## zirconium(IV) selenide (R$\bar{3}$m)
DFT-LDA results
volume per atom: 24.7 Å³/atom

## B2 PdAl (Pm$\bar{3}$m), ε_[111] = +0.5%, uniaxial
DFT (PBEsol) results
volume per atom: 14.2 Å³/atom

## Sr$_2$LaTaO$_6$ (C2/m), (001)-plane biaxial strain: -1%
HSE06+BSE results
remark: doubtful
binding energy of the lowest zero-momentum exciton: 0.695 eV
E$_X$ (lowest bright state): 4.851 eV
RI at 589 nm (incl. excitons): 2.138

## TiIr$_2$Ga (I4/mmm), ε_[001] = -3%, uniaxial
DFT (PBEsol) results
density of states N(E) averaged over approximately E$_F$ ± 0.2 eV: 0.250 states/eV per atom
average Fermi velocity: 6.881 10⁵ m/s
ΔE vs. the undeformed cell: 9.895 meV/atom
uniaxial normal stress (compression negative): -7.651 GPa